Computed values

cubic NbRu2Ti in #225 / RPA@r2SCAN (remark: doubtful: it includes the strain energy of another functional's geometry) / ΔHf -0.47 eV per atom
orthorhombic Hg3CdSeTe3 in #25, in the unit cell of Hg3ZnSeTe3 / r²SCAN (remark: without LO-TO splitting) / ω_max(Γ) 171 cm^-1